formula; space group; method; birefringence; index of refraction (n); expt.
Mg2SeS; P-4m2; HSE06, of the electrons alone, at long wavelengths; 0.001; 2.002; -
ZrMoO5; Pnma; r2SCANh, of the electrons alone, at long wavelengths; 0.208; 1.929; -
GaCa₃N₃; #176; r2SCAN, of the electrons alone, at long wavelengths; 0.334; 2.414; -
inverse spinel NiFe2O4; Imma; HSE06, on the structure from r2SCAN+U, of the electrons alone, at long wavelengths; 0.064; 2.311; NiFe2O4 (trevorite, Fd-3m): refractive index 2.3 (at 589 nm)
Sr₂Zn₃P₂O₁₄Te₂; #14; r2SCANh, of the electrons alone, at long wavelengths; 0.106; 1.790; -
Nb₂SrO₆; #62; r2SCANh, of the electrons alone, at long wavelengths; 0.263; 2.147; -
AlInO₃; #194; HSEsol, of the electrons alone, at long wavelengths; 0.068; 1.870; -
Zn₂MgS₃; #36; B3LYP, of the electrons alone, at long wavelengths; 0.022; 2.143; -